First-principles data

Sc2InAlN4 (scandium indium aluminum nitride) (No. 99), Sc-site Ca (Ca_Sc) (site 2 of 2), substitution level 1/8
functional: r2SCAN
unit cell dimension a: 3.192 Å
c lattice constant: 8.811 Å
mean distance between the dopant and its 6 nearest neighbours: 2.375 Å
relative change in volume per atom: 1.437 %

RbBrF (I4/mmm)
functional: HSE06
unit cell dimension a: 4.088 Å
c lattice constant: 19.83 Å
density: 3.696 g/cc
average nearest-neighbor distance ⟨d_NN⟩: 2.542 Å
mean nearest-neighbour (NN) distance of rubidium for a coordination number of 5: 2.874 Å

wolframite-type indium orthovanadate, vanadium-site Al (Al_V), substitution level 1/4
functional: r2SCAN
unit cell dimension a: 4.725 Å
cell parameter along the b axis: 5.638 Å
c lattice constant: 4.980 Å
mean distance between the dopant and its 6 nearest neighbours: 1.889 Å
relative change in volume per atom: 0.639 %

Ag2HgSnS2Te2 (No. 5), S-site As (As_S), substitution level 1/8
functional: r2SCAN
unit cell dimension a: 13.86 Å
cell parameter along the b axis: 6.074 Å
c lattice constant: 6.082 Å
mean distance between the dopant and its 4 nearest neighbours: 2.558 Å
relative change in volume per atom: 0.445 %

intermetallic Fe2CoPt3Ni2 (No. 47), Fe-site Al (Al_Fe), substitution level 1/8
functional: r2SCAN
unit cell dimension a: 3.610 Å
cell parameter along the b axis: 3.800 Å
c lattice constant: 7.540 Å
mean distance between the dopant and its 12 nearest neighbours: 2.648 Å
relative change in volume per atom: 0.114 %

BN (F-43m), Cd substituting for B, 1 in 27
functional: r2SCAN
unit cell dimension a: 3.674 Å
mean distance between the dopant and its 4 nearest neighbours: 1.940 Å
relative change in volume per atom: 5.171 %

MgMnCr4Se8 (magnesium manganese chromium selenide) (No. 119), Cr-site Co (Co_Cr), substitution level 1/8
functional: r2SCAN
unit cell dimension a: 7.523 Å
c lattice constant: 10.63 Å
mean distance between the dopant and its 6 nearest neighbours: 2.447 Å
relative change in volume per atom: -1.463 %

intermetallic SrAg3Ga2 (No. 2)
functional: PBEsol
unit cell dimension a: 4.296 Å
cell parameter along the b axis: 7.861 Å
c lattice constant: 8.442 Å

Pr2Pt2In, (100) film, about 8 Å thick
functional: PBEsol
unit cell dimension a: 3.755 Å
cell parameter along the b axis: 7.705 Å
average nearest-neighbor distance ⟨d_NN⟩: 2.857 Å
separation of the outermost nuclei along the surface normal: 6.377 Å

Ti3VTe6 (titanium vanadium telluride) (No. 148)
functional: PBEsol
unit cell dimension a: 6.574 Å
c lattice constant: 18.73 Å

FeSO4F (No. 15), Fe-site Sn (Sn_Fe), substitution level 1/4
functional: r2SCAN
remark: not the ground state
unit cell dimension a: 7.437 Å
cell parameter along the b axis: 7.101 Å
c lattice constant: 7.431 Å
mean distance between the dopant and its 6 nearest neighbours: 2.019 Å
relative change in volume per atom: 2.822 %

La4Ge2As (No. 122)
functional: r2SCAN
unit cell dimension a: 9.346 Å
c lattice constant: 9.320 Å

Ga4Al4P7As (No. 160), Al-site Zn (Zn_Al) (site 4 of 4), substitution level 1/12
functional: r2SCAN
unit cell dimension a: 3.880 Å
c lattice constant: 76.11 Å
mean distance between the dopant and its 4 nearest neighbours: 2.369 Å
relative change in volume per atom: -0.151 %

scandium orthoniobate (No. 30)
functional: r2SCAN
unit cell dimension a: 5.105 Å
cell parameter along the b axis: 4.813 Å
c lattice constant: 5.705 Å

orthorhombic strontium tin oxide (No. 62), Sr-site Sc (Sc_Sr), substitution level 1/8
functional: r2SCAN
unit cell dimension a: 5.767 Å
cell parameter along the b axis: 8.072 Å
c lattice constant: 5.689 Å
mean distance between the dopant and its 8 nearest neighbours: 2.437 Å
relative change in volume per atom: -0.107 %

Cu3Mo2O9 (copper molybdenum oxide) (No. 2)
functional: r2SCAN
unit cell dimension a: 7.309 Å
cell parameter along the b axis: 7.759 Å
c lattice constant: 8.056 Å